DFT results

rhombohedral Al3InAs2Sb2 (space group R3m), P = 3 GPa; HSE; cell length a 4.201 angstrom; c 41.22 angstrom; ρ_calc 4.658 g/cm³; average distance from each atom to its closest neighbor 2.533 angstrom; minimum first-shell coordination distance d_min of As 2.420 angstrom; first-shell As bond distance (max.) 2.616 angstrom
alpha-BeO; r²SCAN; cell length a 2.694 angstrom; c 4.376 angstrom; ρ_calc 3.019 g/cm³; average distance from each atom to its closest neighbor 1.645 angstrom; minimum first-shell coordination distance d_min of O 1.645 angstrom; first-shell O bond distance (max.) 1.653 angstrom [observed: a = 2.698, c = 4.376 Å (wurtzite), density = 3.02 g/cm³ (wurtzite, ceramic, 298 K)]
trigonal GaSc2N3 (space group P-3m1), -0.5% biaxial strain parallel to (0001); r²SCAN; cell length a 3.127 angstrom; c 7.573 angstrom; ρ_calc 5.220 g/cm³; average distance from each atom to its closest neighbor 2.191 angstrom; minimum first-shell coordination distance d_min of N 2.158 angstrom; first-shell N bond distance (max.) 2.235 angstrom
BaGaTaO5 (space group C2/c); r²SCAN; cell length a 7.081 angstrom; unit-cell parameter b 9.457 angstrom; c 7.555 angstrom; ρ_calc 6.719 g/cm³; average distance from each atom to its closest neighbor 1.978 angstrom; β (conventional cell) 113.9 °
tetragonal Mn4Pd3Pt (space group I4/mmm); r²SCAN; cell length a 4.091 angstrom; c 14.19 angstrom; ρ_calc 10.26 g/cm³; average distance from each atom to its closest neighbor 2.705 angstrom; minimum first-shell coordination distance d_min of Mn 2.705 angstrom; first-shell Mn bond distance (max.) 2.893 angstrom
rhombohedral In4NP3 (space group R3m); r²SCAN; cell length a 4.022 angstrom; c 39.56 angstrom; ρ_calc 5.090 g/cm³; average distance from each atom to its closest neighbor 2.408 angstrom; minimum first-shell coordination distance d_min of P 2.505 angstrom; first-shell P bond distance (max.) 2.553 angstrom
skippenite (Bi2Se2Te) (space group R-3m), at 6 GPa; r2SCAN+D3(BJ); cell length a 4.115 angstrom; c 28.05 angstrom; ρ_calc 8.520 g/cm³; average distance from each atom to its closest neighbor 2.886 angstrom; minimum first-shell coordination distance d_min of Se 2.820 angstrom; first-shell Se bond distance (max.) 2.820 angstrom [observed: Bi2Se2Te (tetradymite structure, R-3m) at ambient pressure: density = 7.94 g/cm³ (from X-ray cell); Bi2Se2Te (tetradymite-type, R-3m) at ambient pressure: a = 4.183, c = 29.137 Å]
BN (space group Fmm2), at 0.5 GPa; r2SCAN+rVV10; cell length a 2.503 angstrom; unit-cell parameter b 6.457 angstrom; c 4.327 angstrom; ρ_calc 2.357 g/cm³; average distance from each atom to its closest neighbor 1.443 angstrom; minimum first-shell coordination distance d_min of N 1.443 angstrom [observed: BN (phase not stated) at ambient pressure: density = 2.27 g/cm³ (ceramic)]